Calculated properties

DFT (PBEsol) gives Li2CuSn in F-43m a C44 of 59.13 GPa, a Poisson's ratio from the Hill-averaged bulk and shear moduli of 0.241, a polycrystalline longitudinal elastic wave velocity v<sub>l</sub> of 4.457 km s⁻¹, a transverse wave speed c<sub>T</sub> in a polycrystalline solid of 2.602 km s⁻¹ and a Debye temperature from elastic constants of 348.3 K.
PET-MAD-S 1.6 (machine-learned potential) gives SbCuS2 in P3m1 a C44 of 21.33 GPa, a Poisson's ratio from the Hill-averaged bulk and shear moduli of 0.348, a polycrystalline longitudinal elastic wave velocity v<sub>l</sub> of 4.540 km s⁻¹, a transverse wave speed c<sub>T</sub> in a polycrystalline solid of 2.192 km s⁻¹ and a Debye temperature from elastic constants of 267.9 K. Experiment gives SbCuS2 (Pnma) a longitudinal speed of sound of 3.13 km/s (single crystal, ultrasound).